N2 on Si(100)(2×1) with a single NH2 and a single H on each dimer, the NH2 groups aligned on one side of the row, non-dissociative adsorption, θ = 0.85 nm⁻² by r2SCAN+rVV10 (remark: not checked against measurements) -> adsorption energy, negative when adsorption is favourable -0.10 eV
t-phase Hf0.5Zr0.5O2 (P42/nmc) with 3.12% Mn (cation-site basis) and 1.56% compensating O vacancies (O-site basis), 0 GPa, Zr16Hf15MnO63 quasirandom supercell, single configuration by r2SCAN+rVV10 -> mean Born charge of manganese 2.53 e, mean Born charge of hafnium 5.28 e, mean Born charge of zirconium 5.39 e, mean Born charge of oxygen -2.67 e
interstitial H near the interface of amorphous HfO2 on amorphous InGaZnO4, 5.4 Å into the amorphous InGaZnO4 from interface 2, bonded to 1 O at charge +1, bonded to 1 O at charge -1 by TASK (remark: one site in one model; the H stays a proton, with its electrons on the stack's own atoms; its depth differs with its charge; the same calculation in HSE06 missed its lab check) -> U_eff (q = 0) -2.61 eV
bare Co(0001) slab, surface Co atom (bonded to 9 Co, and to O of the adsorbate; 0.2 Å above the adsorbate-free surface's top heavy atom) beside intact adsorbed HCOOH, coverage = 1.19/nm2 by r2SCAN ΔSCF on r2SCAN+rVV10 geometries (remark: its calibration, in a metal, may not carry over; about the mean of a spin-split line) -> E_B(Co 2p3/2) (E_F = 0, calibrated to one experimental line) 778.28 eV
La_Hf in the Pt(111)–m-HfO2(010)–Pt(111) capacitor stack, interface #2, 10.5 Å from the electrode's outermost atomic layer, in the monoclinic phase of HfO2, CN = 7 (O), 9.4×10¹³/cm² by LAK (remark: one site in one model; run without spin) -> defect charge state q at the Fermi level of the electrode -1 e, number of electrons transferred from the defect to the electrode (Bader) -0.39, lanthanum Bader charge 2.17 e
RuTi [Pm-3m], vacancy-assisted Mo migration, substitutional on the Ru site, paired with a Ru vacancy, chemical potentials limited by the elemental phases or spontaneous vacancy formation, competing compounds neglected by RPBE on r2SCAN geometries (remark: the same calculation in r2SCAN missed its lab check; an upper bound; diffusion in real samples may be far faster) -> E_a for diffusion, equilibrium c_v, Ru-rich 6.51 eV, E_a for diffusion, equilibrium c_v, Ti-rich 5.03 eV
gaseous Zr(SiH3)Cl3, name: trichloro(silyl)zirconium by binary-encounter-Bethe (BEB) theory on Hartree-Fock orbitals with an ωB97M-V threshold (remark: not checked against measurements; Hartree-Fock's electronic state may differ from DFT's) -> σ_ion (total, electron impact, 10 eV) 0.0636 Å², σ_ion (total, electron impact, 12 eV) 0.449 Å², σ_ion (total, electron impact, 15 eV) 2.05 Å², σ_ion (total, electron impact, 20 eV) 6.51 Å², σ_ion (total, electron impact, 30 eV) 12.2 Å², σ_ion (total, electron impact, 50 eV) 16.3 Å²
anatase-type TiO2 with Sn occupying 3 of the Ti sites in 8 formula units, one special quasirandom structure, stress-free, space group P2, ideal anatase axes ordered a ≤ b, monodomain, fixed strain, T = 0 K by PBEsol (remark: the same calculation in r2SCAN+rVV10 missed its lab check) -> avg. static dielectric constant κ 39.9, static dielectric constant along a 50.7, static dielectric tensor component ε_bb 50.7, static relative permittivity along the c axis 18.3
dipolar dissociation (DD) channel e⁻ + GaHI2 → H⁻ + [GaI2]⁺ + e⁻ (gas phase) by CCSD(T)//ωB97X-D3(BJ) (remark: not checked against measurements) -> thermochemical onset at 0 K 9.69 eV
iridium (Ir) [Fm-3m], ledge along [010] on the (100)-oriented surface, non-reconstructed (701) vicinal slab, 1 ML step height, 13.4 Å terrace width by RPBE on rescaled PBEsol geometries (remark: such dipoles came out smaller than the few measured ones) -> step dipole per period along the edge (positive values lower the work function) 0.283 D
F-covered monoclinic ZrO2(-111), 18.0 F atoms/nm², reaction Zr* + 4 F* + Si(CH3)3(OCH3)(g) → Zr vacancy + ZrF3(OCH3)(g) + SiF(CH3)3(g) at a top Zr atom (originally bonded to already come out onto the surface, 6.4 Å from its site, and has 6 F), 1.33 nm² cell of a rebuilt version of the surface by HSE06-D3(BJ)//r2SCAN+rVV10 (remark: r2SCAN+rVV10 missed its lab check on which materials etch; the surface has many rebuilt forms, and lower ones may exist; the surface is metastable, as it has a lower form) -> overall ΔE per removed atom 2.27 eV
fluorite CoSi2 Σ11 (113)[1-10] symmetric tilt boundary with Co replacing Si, solute coverage 2.13 atoms/nm² by r2SCAN (remark: the functionals differ on the solute's moment) -> magnetic moment of the Co solute 0.68 Bohr magnetons
gas-phase reaction IrCl(CO)2 + SiH4 → IrH(CO)2 + SiH3Cl by ωB97M-V//PBE0-D3(BJ) (remark: not checked against measurements) -> enthalpy change of the reaction at 298 K 27.2 kJ mol⁻¹, ΔG (298 K, 1 bar) 20 kJ mol⁻¹, ΔG (500 K, 1 bar) 15 kJ mol⁻¹, ΔG (700 K, 1 bar) 9 kJ mol⁻¹
amorphous InGaZnO4 with 6.9 OH per 100 Å² of surface, inhibitor layer of butanethiol (bound by BuSH + OH* → C4H9S* + H2O), 1.16 nm² supercell by HSE06-D3(BJ)//r2SCAN+rVV10 (remark: r2SCAN+rVV10 missed its lab check on layers' densities and losses; one patch of a glass that a learned potential made; the slab has a lower form) -> saturation packing density, limited by available sites or by a loss of over 1.0 eV in energy gain relative to the first molecule 5.2 molecules per nm²
amorphous gallium-zinc oxide (1:2 Ga:Zn), O atom (bonded to 2 Ga and 1 Zn; to 2 Ga and 2 Zn without the defect; 2.34 Å from the defect) at an O vacancy holding two H (charge 0; as two H on metals; the missing O was bonded to 1 Ga and 3 Zn; nearest metals Zn at 1.6 Å, Ga at 1.9 Å, Zn at 1.9 Å, Zn at 3.0 Å and Zn at 3.2 Å) by r2SCAN (remark: not checked against measurements; a learned potential made the glass; with the core hole its sign may differ) -> O 1s binding energy shift without final-state effects, relative to the O average in the defect-free film -0.51 eV, initial-state contribution to the O 1s binding energy shift, referenced to the same atom with no defect present -0.36 eV
Ca-doped orthorhombic Pbcn HfO2 with 3.12% of cation sites doped and charge-compensating O vacancies on 1.56% of O sites, 0 GPa, Hf31CaO63 quasirandom supercell, single configuration by r2SCAN+rVV10 -> Q_Bader(Ca), mean 1.59 e, Q_Bader(Hf), mean 2.73 e, Q_Bader(O), mean -1.37 e
initially clean W(110) after adsorption of 3.5 H atoms per nm², reaction 1/2 H2(g) → H(surface), 0.85 nm² surface cell by RPBE//r2SCAN+rVV10 (remark: r2SCAN+rVV10 missed its lab check) -> mean reaction energy between zero coverage and this coverage -0.62 eV, average reaction energy from 1.2 per nm² to this coverage -0.63 eV
anatase polymorph of TiO2 with 1 Pb and 2 Ta incorporated substitutionally at Ti sites for every 8 formula units, lowest-energy configuration in the search, zero-stress geometry, symmetry P2, a ≤ b along the parent anatase axes, single-domain crystal at constant strain, 0 K by LDA (remark: the same calculation in r2SCAN+rVV10 missed its lab check; functionals disagree on how polar it is; one mode may be slightly unstable) -> relative permittivity ε_r in the b direction from the D–E chord between ±1 MV/cm 40.5, polarisation response to a 1 MV/cm field along b, in the less polarisable sense 3.31 μC/cm2, energy-storage density W at E = 1 MV/cm (E ∥ b, stiffer polarity) 1.63 J/cm³, P(1 MV/cm) − P(0) along the softer sense of b 3.68 μC/cm2, volumetric capacitive energy density at 1 MV cm⁻¹ along b, for the field sign giving the larger induced polarization 1.89 J/cm³
gaseous BH(NMe3)⁺, doublet, cation of: hydrido(trimethylamine)boron by ωB97X-D3(BJ) -> zero-point vibrational energy (ZPVE) 3.656 eV
gaseous V(C5H5)2, from the crystal with space group P21/c, 2 formula units per primitive cell by r2SCAN on an unrelaxed geometry taken from a crystal -> energy of the S = 1/2 state relative to the S = 3/2 state 65 kJ/mol
wurtzite AlN co-doped with Be (25% of cation sites) and Sn (25% of cation sites), 0 GPa, Al24Be12Sn12N48 quasirandom supercell, single configuration by LDA -> basal-plane static dielectric constant at fixed strain 10.84, static dielectric constant along c at fixed strain 12.57
splitting of adsorbed MoF6 into adsorbed MoF5 and one fluorine adatom on the silicon-terminated (10-11) plane of hexagonal MoSi2 by rev-vdW-DF2 (remark: this method puts whole depositions too far uphill; the surface itself rearranges) -> reaction energy E_rxn, non-interacting separate adsorbates -0.92 eV
aqueous speciation reaction [AsCl2(OH)] + Cl⁻ + H⁺ = [AsCl3] + H2O by ωB97M-V/SMD//B3LYP-D4 with no outer waters and a literature proton hydration energy (remark: not checked against measurements, and ωB97M-V/SMD's mean absolute error on binding constants is 8.1 log units) -> log K value for the reaction at 25 °C -0.6, Δ_rG⦵(25 °C) 3.2 kJ mol⁻¹
amorphous Al2O3 with 7.2 OH per 100 Å² of surface, tetrakis(dimethylamido)hafnium adsorbed on a full inhibitor layer of butylphosphonic acid (bound by BuPO3H2 + OH* → PC4H10O3* + H2O; 5.4 per nm²), less one molecule per cell,, 1.11 nm² supercell by rev-vdW-DF2//r2SCAN+rVV10 (remark: not checked against measurements; one patch of a glass that a learned potential made; the reference layer relaxed to a lower form; the slab has a lower form) -> molecular adsorption energy (negative if bound) -0.79 eV
Nb at the bcc Mo Σ11 (113)[1-10] symmetric tilt boundary, solute coverage of one atom per 0.99 nm² by PBEsol (remark: only its sign in r2SCAN was checked against measurements) -> Rice-Wang change in work of separation per solute atom, solute left in its as-cleaved position (negative if embrittling) 0.42 eV
elementary step PF2* → PF* + F* on the Ni-terminated (100) surface of δ-Ni2Si (axes b < a < c) by RPBE//rev-vdW-DF2 -> activation barrier relative to the adsorbed reactant 1.04 eV
aluminum (Al) [Fm-3m], non-close-packed step running along [11-2] on the (111) surface, non-reconstructed (132) vicinal slab, 1 ML step height, 5.7 Å terrace width by PBEsol (remark: the same calculation in r2SCAN+rVV10 missed its lab check) -> step energy per repeat unit along the edge 479 meV, ledge energy per unit length 97.3 meV/Å
monoclinic (P21/c) HfO2 with Gd on 6.25% of the cation sites and compensating vacancies on 1.56% of the O sites, clamped to the polar phase's (001) plane at +3% biaxial strain, in its own lowest orientation, one quasi-random Hf30Gd2O63 cell by r2SCAN+rVV10 (remark: not checked against measurements) -> pseudocubic short-axis length 5.111 Å, b_pc (a_pc ≤ b_pc ≤ c_pc) 5.187 Å, longest edge of the pseudocubic cell 5.408 Å
gas-phase reaction MoOCl4 + Si(NH2)(OSiH3)3 → MoO(NH2)Cl3 + SiCl(OSiH3)3, second reactant: a molecular model of an amino group on oxide; surface modeled: silicon oxynitride by r2SCAN-D4//ωB97X-D3(BJ) (remark: not checked against measurements) -> ΔH of reaction at 298 K -5.0 kJ mol⁻¹
N_O defect in a-In-Ga-O (In/Ga = 1/2), Ga–O bond distances of 1.87, 1.88 and 2.04 Å at this oxygen site before the defect is introduced by r2SCAN (remark: a learned potential made the glass; not checked against measurements, and a related check on crystals missed; a single hole may be bound too weakly; one site in one model) -> (+1/0) level's depth below the conduction band minimum 0.84 eV, (0/−1) level's depth below the conduction band minimum 0.54 eV, (+1/0) level relative to the valence band maximum 1.03 eV, (0/−1) level relative to the valence band maximum 1.32 eV
SiO2 (amorphous, OH surface density 4.1/nm²), etch step (*O)2SiF2 + CHF3(g) → (*O)SiF3 + *OCHF2 (CHF3 breaking the Si-O back bond; once the site has reacted with 1 HF), at the silicon atom that originally has 1.57 and 1.58 Å Si-F bonds and 1.60 and 1.61 Å Si-O bonds, losing the 1.61 Å bond, 1.45 nm² per cell by transition-state theory on rev-vdW-DF2//r2SCAN+rVV10 (remark: r2SCAN+rVV10 missed its lab check on barriers; one patch of a glass that a learned potential made; one site of one small amorphous model; the saddle may be that of another motion; the surface is metastable, as it has a lower form) -> common logarithm of the rate in s⁻¹ per empty site for crossing the barrier from the gas at 1 Torr and 25 °C -31.7, common logarithm of the rate in s⁻¹ per empty site for crossing the barrier from the gas at 1 Torr and 250 °C -17.5, common logarithm of the rate in s⁻¹ per empty site for crossing the barrier from the gas at 1 Torr and 600 °C -9.8, log10 of the rate constant in s⁻¹ for reaction from the adsorbed state at 25 °C -26.3, log10 of the rate constant in s⁻¹ for reaction from the adsorbed state at 250 °C -10.1, log10 of the rate constant in s⁻¹ for reaction from the adsorbed state at 600 °C -1.4
gaseous BMe(NH2), name: amido(methyl)boron by binary-encounter-Bethe (BEB) theory on Hartree-Fock orbitals with an ωB97M-V threshold (remark: not checked against measurements) -> peak value of the total electron ionisation cross-section Q_ion 7.63 Å², electron energy E_max at peak ionization cross section 72 eV